Computed values

Formula  Case  Method  Remark  Result
N on Si's site near the interface of SiO2 on Si(001) (model 2)  0.8 Å into the amorphous SiO2 from interface 1  TASK  one site in one model; one charge is only metastable; includes a wider rearrangement of the stack; the same calculation in HSE06 missed its lab check  thermodynamic transition level ε(0/-1) relative to the Si valence band maximum -0.13 eV
interstitial B near the interface of HfO2/SiO2 on Si(001) (model 2)  0.0 Å into the amorphous SiO2 from interface 3, the second interface of SiO2 with HfO2, bonded to 2 O at charge +3, bonded to 2 Hf + 1 O at charge -1  HSE  one site in one model; one charge is only metastable; includes a wider rearrangement of the stack; the defect moves or rebonds away from this site; not converged with the cell's size; its depth differs with its charge; this method missed its lab check  thermodynamic transition level ε(+2/+1) relative to the Si valence band maximum -1.71 eV; trap depth below the Si conduction band, +2/+1 transition 2.84 eV; ε(+2/+1) − E_VBM, a-HfO₂ 1.03 eV; separation between the amorphous HfO₂ conduction-band edge and the +2/+1 trap level, E_C − E_t 4.52 eV; ε(+2/+1) − E_VBM, a-SiO₂ 1.87 eV; separation between the amorphous SiO₂ conduction-band edge and the +2/+1 trap level, E_C − E_t 5.60 eV
near-interface O interstitial in Si₄O₅N₂/Si(001)  located 2.7 Å inside the amorphous Si₄O₅N₂ layer from interface 1, coordinated by 1 N + 1 Si at charge 0 and by 2 Si at charge -2  HSE  one site in one model; not converged with the cell's size; this method missed its lab check  thermodynamic transition level ε(0/-1) relative to the Si valence band maximum 0.43 eV; trap depth below the Si conduction band, 0/-1 transition 0.70 eV; ε(0/-1) − E_VBM, a-Si₄O₅N₂ 2.83 eV; separation between the amorphous Si₄O₅N₂ conduction-band edge and the 0/-1 trap level, E_C − E_t 3.17 eV; thermodynamic transition level ε(-1/-2) relative to the Si valence band maximum 0.59 eV; trap depth below the Si conduction band, -1/-2 transition 0.53 eV